crystal; symmetry; case; method; remark; result
HfTeSe; P3m1; in the PdTeSe lattice; r²SCAN; -; "N(E) within ~0.2 eV of EF 0.198 states/eV per atom; mean carrier speed at the Fermi energy 5.166 10⁵ m/s"
LiVO2; P4/mmm; -; CHGNet 0.3.0 (machine-learned potential); not the ground state; B0 142 GPa
fcc Ru; -; -; LDA; -; "N(E) within ~0.2 eV of EF 1.045 states/eV per atom; mean carrier speed at the Fermi energy 6.983 10⁵ m/s"
Ti₂MoRu₃; P4/mmm; -; PBEsol; -; average volume per atom 14 Å³ per atom
La₂ScAlO₆; C2/m; -1.5% isotropic strain within the (100) plane; PBEsol; -; "ΔE vs. the undeformed cell 6.401 meV atom⁻¹; direction-averaged in-plane stress σip (positive for tension) -5.816 GPa"
Hf₃SSe₅; P3m1; under an applied pressure of 4 GPa; r²SCAN+rVV10; without LO-TO splitting; ω_max(Γ) 323 cm-1
CuInOS; Pmm2; -; PBE; -; "N(E) within ~0.2 eV of EF 0.192 states/eV per atom; mean carrier speed at the Fermi energy 2.215 10⁵ m/s"
Sr₂Pt₅Zn₅; Amm2; -; PET-OMAD-S (machine-learned potential); -; formation enthalpy -0.6 eV atom⁻¹